Calculated properties

TlInS (P3m1, #156) | SCAN+rVV10 | mixing energy relative to In2S and Tl2S in the P-3m1 structure: -13.73 meV atom⁻¹